Simulation summary

Compound; Symmetry; Functional; Remark; Result
CoTcCl6; R-3, rhombohedral; r2SCAN+U; -; E_f -1.0 eV per atom
Na2CuV2F14; P21/c, monoclinic; r2SCAN+U+rVV10; the magnetic order is undecided; net spin moment 0.1 Bohr magnetons per atom
Rb2SmScSe4; R-3m; r2SCAN+rVV10; 4f moments left out; net spin moment 0.0 Bohr magnetons per atom
Ba4Mn3SnO12; R-3m; r2SCAN+U; -; net spin moment 0.0 Bohr magnetons per atom
anti-K2NiF4-type Ba4As2O; -; r2SCAN+rVV10; -; "mass per unit volume 5.23 g cm⁻³; energy relative to the most stable decomposition products -26 meV atom⁻¹; cohesive energy of the solid 4.36 eV per atom"
AgBI4; P-42c, tetragonal; r2SCAN+rVV10; -; cell volume per atom 37 Å3/atom
KClF2; P4/mmm, tetragonal; r2SCAN meta-GGA; -; E_f -1.8 eV per atom
Lu3Ni2TaO9; P21/c; r2SCAN+U; -; "mass per unit volume 9.53 g cm⁻³; energy relative to the most stable decomposition products 46 meV atom⁻¹"